Computed values

[r²SCAN+U+rVV10 shifted to the HSE06 gap] cadmium manganese tin chloride CdMn₂SnCl₈ [P2/m]: onset of direct absorption at 1 per μm = 3.93 eV, theoretical onset above band gap = 0.26 eV, onset of direct absorption at 10 per μm = 4.18 eV, direct absorption at 589 nm = 0.00 per μm, efficiency of an ideal solar cell 0.5 μm thick by direct absorption = 0.1 %